Simulation summary

Task: estimate the DFT-PBEsol result for Al3In3NSb5 [Pm].
Answer: volume 27.4 Å³/atom